indium at the Σ5 (310)[001] symmetric tilt grain boundary in fcc iridium, solute swapped for an Ir atom 2.9 Å from the plane of the boundary, one per 0.94 nm² of boundary area by r2SCAN (remark: this method missed its lab check) → energy change on moving the solute from a substitutional site in bulk Ir to the segregation site 0.05 eV